{"compound": "MgZn3Se4", "space_group": "P-43m", "system": "Sc on Zn's site, an ordered alloy", "method": "DD-RSH-CAM", "remark": "this method missed its lab check on levels", "zero-phonon line (ZPL) for hole capture at q = 0 [eV]": 3.07, "Franck-Condon shift dFC for capture of a hole by a center of charge 0 [eV]": 0.35, "⟨ħω⟩ (h⁺ capture, initial q = 0) [meV]": 27, "lower bound on the electron–phonon coupling strength (Huang–Rhys S) for hole capture at defect charge 0": 12.9, "classical energy barrier for hole capture by multiphonon emission at charge 0 [eV]": 5.33, "photoluminescence peak energy for radiative recombination of a valence-band hole with the defect in charge state 0 [eV]": 2.72}
{"compound": "silicon carbodiimide nitride (Si2CN4)", "space_group": "Aea2, no. 41", "system": "Ir substituting for Si (Ir_{Si})", "method": "r2SCAN with HSE06 band edges", "zero-phonon line for electron capture in charge state 0 [eV]": 3.03, "Franck-Condon shift dFC for capture of an electron by a center of charge 0 [eV]": 0.75, "mean phonon energy ħω for electron capture at q = 0 [meV]": 95, "classical energy barrier to non-radiative electron capture by the defect in charge state 0 [eV]": 1.74, "spectral width of the emission at T = 300 K (e⁻ capture, initial q = 0) [eV]": 0.64}
{"compound": "zinc-blende cadmium(II) telluride", "system": "Bi substituting for Cd (Bi_{Cd})", "method": "r2SCAN+rVV10 with HSE06 band edges + a polaron self-interaction correction", "zero-phonon line (ZPL) for hole capture at q = 0 [eV]": 1.35, "Franck-Condon shift dFC for capture of a hole by a center of charge 0 [eV]": 0.54, "⟨ħω⟩ (h⁺ capture, initial q = 0) [meV]": 9, "lower bound on the electron–phonon coupling strength (Huang–Rhys S) for hole capture at defect charge 0": 62.3, "classical energy barrier for hole capture by multiphonon emission at charge 0 [eV]": 0.30, "FWHM at 300 K of the luminescence from hole capture by a centre of charge 0 [eV]": 0.40}
{"compound": "Ge4SeS3", "space_group": "P-1", "system": "Rh on Ge's site, an ordered alloy, on the 2i site with 2 S + 1 Se neighbours at a mean 2.48 Å", "method": "r2SCAN+rVV10 with HSE06 band edges", "remark": "a lower state may be missing", "zero-phonon line for electron capture in charge state 0 [eV]": 0.87, "Franck-Condon shift dFC for capture of an electron by a center of charge 0 [eV]": 0.31, "mean phonon energy ħω for electron capture at q = 0 [meV]": 21, "lower bound on the HR factor for electron capture at charge 0": 14.7, "classical energy barrier to non-radiative electron capture by the defect in charge state 0 [eV]": 0.25, "spectral width of the emission at T = 300 K (e⁻ capture, initial q = 0) [eV]": 0.31}